## α-Ga2O3 (R-3c) containing 1.3×10²¹ cm⁻³ substitutional Al on Ga sites (3.12% site fraction), regularly spaced neutral dopants, constrained to the pristine r2SCAN cell, no SO coupling
r2SCAN results
remark: the same calculation in HSE06 missed its lab check
theoretical ΔEg on doping (host-like band edges): 0.031 eV

## the aqueous cleavage of the Si-O bond of Si(CH3)2-O in the ring Si(CH3)2O(SiH2O)3 (a cluster model of a low-k organosilicate) by HF with H3O⁺, 3 further explicit waters, etchant at 1 mol/L, its parts already together, direct path with no adduct
ωB97M-V/SMD//B3LYP-D4 results
remark: this method missed its lab check
activation free energy at 25 °C (largest rise from the reactants or any earlier minimum): 87.5 kJ mol⁻¹
base-10 logarithm of the per-bond Eyring rate in s⁻¹ at 25 °C and a pre-associated etchant concentration of 1 mol L⁻¹: -2.5

## hafnium zirconate (HfZrO4) in No. 7, tungsten-on-hafnium substitution adjacent to the oxygen vacancy, polar orthorhombic phase, Hf and Zr in alternate (001) planes, charge +1, spin 1/2, on the O site with 2 Hf and 2 Zr at a mean 2.19 Å, about C1 symmetry, nucleus: W with 6 O at 1.94 to 2.16 Å, part of the defect and with the most spin
DD-PBE0 on HSE06 geometries results
integrated spin magnetization in the atom's Voronoi volume: 0.816 electrons

## N diffusion along the coincidence interface of Ru(0001) with N-terminated WC-type TaN(0001), 16:13 heterointerface supercell, azimuthal angle 13.9°, misfit strain of 2.2% and 2.2% accommodated in TaN
r2SCAN results
remark: this method missed its lab check; an idealized interface; some host atoms leave their sites in the lowest form
interstitial N migration energy along [2-1-10]: 1.12 eV
interstitial N migration energy along [01-10]: 1.12 eV

## diamond (carbon), substitutional manganese, charge 0, spin 1/2, about D2d symmetry, nucleus: Mn with 12 C at 1.76 to 2.57 Å, part of the defect and with the most spin
DD-PBE0 on HSE06 geometries results
remark: not checked against measurements
CQ(⁵⁵Mn): 79.8 MHz

## zircon-type hafnium(IV) silicate, lanthanum-on-hafnium substitution adjacent to a titanium-on-hafnium substitution, charge +1, spin 1, about C1 symmetry, nucleus: Hf with 8 O at 2.04 to 2.29 Å, 8.56 Å from the atom with the most spin
HSE06 results
remark: the isotropic part lacks core polarization
hafnium-177 hyperfine interaction tensor eigenvalue closest to zero: -8.46 MHz
¹⁷⁷Hf HFC principal value Aii (second largest in magnitude): -8.95 MHz
¹⁷⁷Hf A-tensor eigenvalue of largest magnitude: -9.61 MHz

## Si dangling bond backed by two Si and one Ge near the SiO2/Si0.75Ge0.25(110) interface, with the Si0.75Ge0.25 strained to Si, 0.8 Å into the Si0.75Ge0.25 from interface 2, total charge +1, reaction: Si-H → bare Si + H in a nearby bond
r2SCAN results
remark: one path at one site in one model; the products have a lower arrangement; the same calculation in HSE06 missed its lab check
relative energy of the final state, referenced to the neutral passivated site and a Si0.75Ge0.25 VBM hole: 1.97 eV

## Al2O3-covered, arsenic-terminated In0.5Ga0.5As(001), Al atom (bonded to 1 F at 1.77 Å, 4 O at 1.94 to 2.29 Å and 1 As at 2.58 Å; bonded to the added F; 1.3 Å into the amorphous Al2O3 from the interface) at an As dangling bond (backed by one Al, one Ga and one In) with added F (charge -2; 0.1 Å into the In0.5Ga0.5As from the interface) in a stack
PBEsol ΔSCF on HSE06 geometries results
remark: atoms' shifts narrowly missed their lab check; one small model of the interface; the alloy is an ordered stand-in; the passivant doesn't stay bonded at the defect; the defect has rebonded away from its first site; the frozen core made Al's shifts 12% off in test molecules
Al 2p binding energy shift with respect to the same atom without the defect: -0.60 eV
initial-state contribution to the Al 2p core-level shift relative to the same atom without the defect: -0.66 eV
final-state component of the Al 2p CLS vs. the same atom in the defect-free cell: 0.06 eV

## reactant complex of the gas-phase ligand exchange TaH3Cp2 + AlH3 → TaH4Cp + AlH2Cp, spin-zero state
ωB97X-D3(BJ) results
r(Ta–C) of the scissile bond: 2.38 Å
Ta–C Mayer BO (bond cleaved in the reaction): 2.13
r(Al–H) of the scissile bond: 1.61 Å
Al–H Mayer BO (bond cleaved in the reaction): 0.91
Ta–H distance (bond formed in the reaction): 3.43 Å
Mayer bond order for the tantalum–hydrogen bond established in the course of the reaction: 0.04

## gas-phase ion-pair formation e⁻ + AsMe2(OtBu) → AsMe(OtBu)⁺ + CH3⁻ + e⁻
r²SCAN-D4//ωB97X-D3(BJ) results
remark: not checked against measurements
thermochemical threshold at 0 K: 9.60 eV

## gas-phase ion-pair formation e⁻ + WO2(NMe2)2 → WO2(NMe2)⁻ + NMe2⁺ (rearranged) + e⁻
r²SCAN-D4//ωB97X-D3(BJ) results
remark: not checked against measurements
thermochemical threshold at 0 K: 8.15 eV

## reaction IrCp(CO)2* + O* → IrCp(CO)* + CO2* on Ir(100)
harmonic transition-state theory on RPBE//rev-vdW-DF2 results
remark: an adsorbate's ring lies on the surface, and has nearly left its metal; the saddle is only one stage's, and another may be higher; DFT didn't follow the whole path
log10 of the forward rate coefficient in s⁻¹ per surface site at 200 °C, for unit coverages of the reactants: -7.8
log10 of the forward rate coefficient in s⁻¹ per surface site at 300 °C, for unit coverages of the reactants: -4.1
log10 of the forward rate coefficient in s⁻¹ per surface site at 400 °C, for unit coverages of the reactants: -1.6
log10 kb (s⁻¹ per site, unit coverages) at 300 °C: 2.3